DFT results

cubic Ni2LiGe in Fm-3m, constrained to the LiNi2Sn lattice | GGA-PBEsol | density of electronic states g(E) within roughly 0.2 eV on either side of the Fermi level: 0.764 states/eV per atom | average Fermi velocity: 4.096 10⁵ m/s | Hill shear modulus: 23.46 GPa | VRH Young's modulus: 62.56 GPa | C11: 69.60 GPa | C12: 58.99 GPa
hcp Y in P63/mmc | PW91 | density of electronic states g(E) within roughly 0.2 eV on either side of the Fermi level: 1.952 states/eV per atom | average Fermi velocity: 2.767 10⁵ m/s
AlB2-type MgB2, +0.8% strain applied along the [0001] axis | DFT-LDA | density of electronic states g(E) within roughly 0.2 eV on either side of the Fermi level: 0.235 states/eV per atom | average Fermi velocity: 8.327 10⁵ m/s
tetragonal Nb2TaTiN4 in P4mm | r2SCAN+SOC | density of electronic states g(E) within roughly 0.2 eV on either side of the Fermi level: 0.432 states/eV per atom
trigonal Al3CuPt in P3m1, constrained to the CoCuAl3 lattice | GGA-PBEsol | density of electronic states g(E) within roughly 0.2 eV on either side of the Fermi level: 0.197 states/eV per atom | orientationally averaged unscreened plasma frequency: 5.663 eV | Drude plasma frequency for light polarized in the basal plane: 5.931 eV | Drude plasma energy ħω_p along the c axis: 5.085 eV | orientationally averaged ρλ figure of merit: 14.58 10⁻¹⁶ Ω m² | basal-plane resistivity scaling figure of merit (ρ0λ): 13.41 10⁻¹⁶ Ω m²
orthorhombic AgNb3 in Cmmm, constrained to the Mo3Ag lattice | GGA-PBE | density of electronic states g(E) within roughly 0.2 eV on either side of the Fermi level: 0.706 states/eV per atom | average Fermi velocity: 4.661 10⁵ m/s
orthorhombic Pt2Mo in Immm | MS2 | density of electronic states g(E) within roughly 0.2 eV on either side of the Fermi level: 0.605 states/eV per atom | average Fermi velocity: 5.400 10⁵ m/s
tetragonal Al5VTaTi in P4/mmm | r2SCAN+SOC | density of electronic states g(E) within roughly 0.2 eV on either side of the Fermi level: 0.377 states/eV per atom